Calculated properties

Ti2Ta2Ru5Al (Amm2) was studied in r2SCAN meta-GGA, where its formation energy from the elements equals -0.71 eV per atom. Within PBE+D3, Ga4P2AsSb (Cm) is found to have a formation energy from the elements of -0.30 eV per atom. LiCuIBr (P3m1) was studied in PET-MAD-S 1.6 (machine-learned potential), where its formation energy from the elements equals -1.05 eV per atom. Fe2Co4InSb (R-3m) was studied in MACE-MPA-0 (machine-learned potential), where its formation energy from the elements equals 0.05 eV per atom. Within PBE+U, SrV4O11 (R-3m) is found to have a formation energy from the elements of -2.47 eV per atom. Within DFT (PBEsol), Ag4SrP2 (R-3m) is found to have a formation energy from the elements of -0.30 eV per atom. Within DFT (PBE), cubic perovskite SrCoO3 (Pm-3m) (spins ferromagnetic) is found to have a formation energy from the elements of -1.67 eV per atom. Within PBEsol+D3, Hg3SeTe2 (P3m1) (remark: doubtful: it includes the strain energy of another functional's geometry) is found to have a formation energy from the elements of -0.11 eV per atom. Mo2SSeTe2 (P-6m2) (P-6m2 order with 14% unlike pairs) was studied in r2SCAN+rVV10, where its formation energy from the elements equals -0.54 eV per atom. Within PET-OMat-S (machine-learned potential), Hf3TaSi8 (C222) is found to have a formation energy from the elements of -0.47 eV per atom. Within DFT-LDA, GaAl2P2Sb (P3m1) is found to have a formation energy from the elements of -0.30 eV per atom. Within DFT (PBEsol), SnHfGe2 (R3m) is found to have a formation energy from the elements of -0.07 eV per atom. Within DFT (PBE), Cd3NiS4 (Amm2) is found to have a formation energy from the elements of -0.44 eV per atom. Hf2ZrS6 (Immm) was studied in MACE-MPA-0 (machine-learned potential), where its formation energy from the elements equals -1.27 eV per atom. Within DFT (PBE), AlTaO4 (P-4m2) is found to have a formation energy from the elements of -2.75 eV per atom. Within DFT-LDA, ScNbCo2Sb2 (R3m) is found to have a formation energy from the elements of -0.73 eV per atom.